Calculated properties

At the r²SCAN level, the (100) surface of Ti2NbO6 in P42/mnm shows an E<sub>vac</sub> − E<sub>F</sub> of 4.75 eV.
According to r²SCAN, a (103) slab of orthorhombic LaNi<sub>2</sub>Al<sub>5</sub> in Immm (no spin) has an E<sub>vac</sub> − E<sub>F</sub> of 4.09 eV.
At the r²SCAN level, a (112) slab of orthorhombic YPtAl in Pnma shows an E<sub>vac</sub> − E<sub>F</sub> of 3.81 eV.
According to r2SCAN+rVV10, a (111) slab of cubic ZrRh<sub>3</sub>B in Pm-3m has an E<sub>vac</sub> − E<sub>F</sub> of 5.04 eV.
At the r²SCAN level, a (10-11) slab of hexagonal Hf<sub>9</sub>Mo<sub>4</sub>B in P6<sub>3</sub>/mmc shows an E<sub>vac</sub> − E<sub>F</sub> of 3.89 eV.
According to r2SCAN+rVV10, a (321) slab of cubic Ta<sub>6</sub>ReAu in Pm-3 has an E<sub>vac</sub> − E<sub>F</sub> of 4.10 eV.
According to r²SCAN, the (101) surface of Ta2Cu in I4/mcm has an E<sub>vac</sub> − E<sub>F</sub> of 4.32 eV.
At the r²SCAN level, a (130) slab of orthorhombic Ti<sub>2</sub>MoGe<sub>6</sub> in C222 shows an E<sub>vac</sub> − E<sub>F</sub> of 4.14 eV.
According to r²SCAN, a (310) slab of tetragonal Th<sub>2</sub>Al in I4/mcm has an E<sub>vac</sub> − E<sub>F</sub> of 3.35 eV.
At the GGA-PBEsol level, a (010) slab of orthorhombic Ti<sub>5</sub>Si<sub>4</sub> in Pnma shows an E<sub>vac</sub> − E<sub>F</sub> of 5.05 eV.
According to r²SCAN, a (10-11) slab of rhombohedral Tb<sub>2</sub>FeCo<sub>3</sub> in R-3m has an E<sub>vac</sub> − E<sub>F</sub> of 2.71 eV.
At the r²SCAN level, the (201) surface of La4N3F in Cmmm shows an E<sub>vac</sub> − E<sub>F</sub> of 2.07 eV.